First-principles data

I-doped InGaZnO₄ (R3m, 6.25% of O sites substituted, 3.1×10²¹ cm⁻³), Ga and Zn separated into different layers, periodic neutral dopants, 1Ga+3Zn neighbor site, undoped r2SCAN lattice parameters, w/o SOC by HSE06 on r2SCAN geometries (remark: not checked against measurements; the structure may be peculiar to so small a cell; its carriers are neither clearly free nor bound; the valence band edge is ill-defined) -> calculated average energy of the I p in-gap band measured from the valence-band maximum 0.15 eV, calculated I p gap-state band bottom, measured from the valence-band maximum -0.30 eV, calculated maximum energy of the I p level in the gap above the VBM 0.38 eV, filling fraction of the gap level with I p character 100 %, I character of the I p-like in-gap state 35 %